[PBEsol] HfY2P3 (No. 139) (remark: doubtful: two programs disagree under PBEsol): formation enthalpy = -1.54 eV/atom
[HSE06] Cu2Au (No. 12): formation enthalpy = -0.05 eV/atom